Formula & Space group & Case & Functional & Remark & Result \\
\hline
AgCuSc2Se4 & No. 121 & -0.75% uniaxial strain along [001] & DFT (r2SCAN) & - & energy relative to the unstrained cell 0.099 meV/atom; uniaxial stress, positive in tension -0.163 GPa \\
AuAlS2 & No. 122 & - & SevenNet-l3i5 (machine-learned potential) & - & lowest optical phonon at the zone centre (negative if imaginary) -42.24 cm⁻¹ \\
LiCdPTe4 & No. 82 & -0.8% uniaxial strain along [110] & DFT (PBEsol) & - & energy relative to the unstrained cell 0.083 meV/atom; uniaxial stress, positive in tension -0.107 GPa \\
HfZr3Br8 & R3m & - & rVV10 & without LO-TO splitting & top optical phonon 253 cm-1 \\
Sr2LaAl9 & No. 166 & - & PET-OMat-S (machine-learned potential) & - & elastic constant C44 33.76 GPa; Poisson's ratio (Hill average) 0.231; longitudinal speed of sound in a polycrystal 5.494 km/s; transverse speed of sound in a polycrystal 3.251 km/s; elastic Debye temperature 384.0 K \\
Al2TaC3 & No. 164 & - & DFT (r2SCAN) & - & volume 10.3 Å³/atom \\
Cd4MgSe2Te3 & No. 44 & - & PET-OMat-S (machine-learned potential) & - & shear modulus (Hill average) 14.07 GPa; Young's modulus (Hill average) 37.61 GPa; Poisson's ratio (Hill average) 0.336; longitudinal speed of sound in a polycrystal 3.357 km/s; transverse speed of sound in a polycrystal 1.667 km/s; elastic Debye temperature 173.2 K \\
Ga5AlPSb5 & No. 156 & on the lattice of Ga5AlPAs5 & DFT (r2SCAN) & - & mean distance to the nearest neighbour 2.416 Å; mean distance from the Sb site to its 4 nearest neighbours 2.465 Å \\
TlK2InCl4 & No. 10 & - & DFT (r2SCAN) & - & lowest optical phonon at the zone centre (negative if imaginary) 26.24 cm⁻¹ \\
Cs4Si2As3P & Cm & - & DFT (r2SCAN) & - & mean distance from P to its 2 nearest neighbours 2.278 Å; mean distance from As to its 2 nearest neighbours 2.394 Å \\
TaN & P-62m & +1.6% biaxial strain in the (0001) plane, other dimensions held & hybrid DFT (HSE06) & - & density of states within about 0.2 eV of the Fermi level 0.070 states/eV per atom; energy relative to the unstrained cell 14.24 meV/atom; mean in-plane stress, positive in tension 12.26 GPa \\
SrCu3S3O & No. 6 & - & hybrid DFT (HSE06) & - & density of states within about 0.4 eV of the Fermi level 0.219 states/eV per atom \\